Q: What does PBEsol give for the CoSrGe₂ (112̄0) surface (R3̄m) (6.0 Å thick layer)?
A: The average distance from each atom to its closest neighbor is 2.547 Å, the distance between the top and bottom atomic planes of the slab is 4.406 Å and the smallest interatomic separation is 2.339 Å.